With DFT-HSE06, we obtain for the Al$_{\mathrm{Zr}}$–Y$_{\mathrm{Hf}}$ center in HfZrO$_{4}$ in Pc, #7 (ordered alloy, lowest-energy configuration for each charge state) (remark: not checked against measurements) a change in formation energy at a hydrostatic volume change of -1.5% (charge 0) of 126 meV, a change in formation energy at a hydrostatic volume change of +1.5% (charge 0) of -133 meV, a change in formation energy at -2% biaxial strain in the (001) plane (charge 0) of 112 meV, a change in formation energy at +2% biaxial strain in the (001) plane (charge 0) of -214 meV, a change in formation energy at -1% strain under uniaxial stress along [100] (charge 0) of -12 meV and a change in formation energy at +1% strain under uniaxial stress along [100] (charge 0) of 0 meV.
With B3LYP-D4/C-PCM with no outer waters, we obtain for the dication [Ir(C$_{6}$H$_{5}$N$_{3}$)(OH)(H$_{2}$O)$_{4}$]²⁺ in water (octahedral, singlet, ligand bound by 1 ring N, protonated at ring N; ligand, in any protonation state: benzotriazole) a bond length from Ir to the ligand's ring N of 2.004 Å, a bond length from Ir to hydroxide of 1.997 Å, a shortest bond length from Ir to water of 2.065 Å and a longest bond length from Ir to water of 2.134 Å.
Calculations on an Al atom (bonded to 1 O at 1.84 Å and 8 Ti at 2.67 to 3.21 Å; bonded to the added O; 4.1 Å into the electrode from the electrode's outer plane) at interstitial O (4.0 Å into the electrode from the electrode's outer plane) in a stack of amorphous HfO$_{2}$ film with Ti$_{3}$AlC(001) top and bottom electrodes with LAK ΔSCF on r2SCAN geometries (remark: atoms' shifts narrowly missed their lab check; one small model of the interface; the stack's own moments are left out) yield a core-level Al 2p binding energy (from the Fermi level, calibrated to one measured line) of 72.67 eV.
Calculations on a vacuum-separated ZrO$_{2}$ (111) slab containing 6 cation planes and constructed from the non-centrosymmetric orthorhombic structure (space group Pca2_1) (polar axis c, with 1 × (OH⁻ added on the positive face and H⁺ added on the negative face), doped with 2 N for O and 1 O vacancy per 46 Å² cell, dopants in the middle layers) with PBEsol on r2SCAN+rVV10 geometries (remark: not checked against measurements; the doped film is only metastable; sensitive to the arrangement of H; its sign can depend on which middle layer the dopants took) yield a change on doping in the vacuum-level step (polarization's positive face minus polarization's negative face) of 0.16 eV.
With DFT-r2SCAN, we obtain for an O atom (bonded to 3 In; 3.32 Å from the defect) at an O vacancy with one H 3.1 Å away (charge -1; as H on metal; the missing O was bonded to 4 In; the metals nearest to the vacant site are In at 1.7 Å, In at 1.9 Å, In at 2.2 Å, In at 3.1 Å and In at 3.7 Å) in amorphous In-Ga-Zn oxide (In:Ga:Zn = 10:1:1) (remark: not checked against measurements; a learned potential made the glass; it may ionize in a larger cell; metals trap two of the electrons, and in HSE06 such forms are almost never as stable as charge +1; without the cell's charged background, about 0.2 eV higher per unit of positive charge; with the core hole its sign may differ) an initial-state O 1s binding-energy shift (relative to its element's mean in the defect-free film) of -0.14 eV and an initial-state O 1s binding-energy shift (relative to the same atom without the defect) of -0.14 eV.
With HSE06-D3(BJ) on r2SCAN+rVV10 geometries, we obtain for a bilayer of GaSe-type GaInTe2 (Te-Ga-In-Te from the bottom) on GaSe-type GaInTe2 (Te-In-Ga-Te from the bottom) midway between AbbA BccB and AbbA CaaC stacking (registry given bottom first, anions in caps) (remark: not checked against measurements; sensitive to the layer spacing, which this method didn't relax) an energy relative to AbbA BccB stacking of 35.97 meV per unit cell.
Calculations on interstitial Mo in MgZnSe2 in P-4m2 (an ordered alloy) with r2SCAN+rVV10 with HSE06 band edges (remark: a lower state may be missing; such peaks were too low in GaN) yield an emission peak if radiative (hole capture at charge +1) of 1.23 eV.
With rev-vdW-DF2 + harmonic transition-state theory, we obtain for upward diffusion of subsurface nitrogen at the Ni/Si-terminated (010) facet of NiSi (axes b < a < c, N adlayer of 5.2 atoms/nm² (3 per cell), minimum-energy site ≤ 2.15 Å deep → minimum-energy surface site, for the most weakly bound atom with the rest left on the surface) (remark: not checked against measurements) a log10 of the rate constant in s⁻¹ (200 °C) of 11.4, a log10 of the rate constant in s⁻¹ (300 °C) of 11.7 and a log10 of the rate constant in s⁻¹ (400 °C) of 11.9.
Calculations on the point defect Ir$_{\mathrm{Ga}}$ in GaAs (net charge: +1, unpaired electrons: 1, free-carrier scattering omitted) with r2SCAN + T-matrix and Boltzmann transport (remark: this method missed its lab check on dopants that give free carriers; the defect's scattering is probably a little low; leaves out scattering by the defect's spin or reorientation; rough, as its electronic state depends on the k-points) yield a lattice thermal conductivity at 300 K (1e17 defects/cm³) of 42.2 W/(m K), a lattice thermal conductivity at 300 K (1e18 defects/cm³) of 40.0 W/(m K), a lattice thermal conductivity at 300 K (1e19 defects/cm³) of 31.6 W/(m K), a lattice thermal conductivity at 300 K (1e20 defects/cm³) of 16.2 W/(m K) and a lattice thermal conductivity at 300 K (1e21 defects/cm³) of 4.99 W/(m K).
With r2SCAN+rVV10//rev-vdW-DF2, we obtain for the reaction Rh(EtCp)(cod)* → Rh(cyclo[CCH2CH2CHCHCH2CH2CH])(EtCp)* + H* on Rh(211) precovered with 1.1 (EtCp) per nm² (1.78 nm² cell, cod: 1,5-cyclooctadiene) (remark: the same calculation in rev-vdW-DF2 missed its lab check on clean surfaces' barriers; an adsorbate's ring lies on the surface, and has nearly left its metal; DFT didn't follow the whole path; the slab's lower magnetic state isn't used) an activation barrier from the adsorbed reactant of 0.19 eV.
With DFT-r2SCAN, we obtain for Mo$_{5}$Si$_{3}$ in I4/mcm, #140 (W$_{5}$Si$_{3}$-type crystal, [001] tensile test, cell otherwise free to relax) (remark: not checked against measurements; in r2SCAN an instability sets in before the peak) an engineering tensile strain at the peak stress of 37.5 %.
With PBEsol ΔSCF on HSE06 geometries, we obtain for an O atom (bonded to 1 Si at 1.60 Å and 1 In at 2.15 Å with an angle of 130°; 4.0 Å from the defect's centre; 0.5 Å into the amorphous SiO2 from the interface) at an O vacancy with 2 N in place of 2 O beside it (charge 0; 1.3 Å into the amorphous InGaZnO4 from the interface) in a stack of amorphous SiO2 on amorphous InGaZnO4 (model 2) (remark: atoms' shifts narrowly missed their lab check; one small model of the interface; includes a wider rearrangement of the stack; atoms move off their sites) a core-level O 1s binding-energy shift (relative to the same atom without the defect) of 0.40 eV, an initial-state part of the O 1s shift (relative to the same atom without the defect) of 0.69 eV and a final-state (screening) part of the O 1s shift (relative to the same atom without the defect) of -0.29 eV.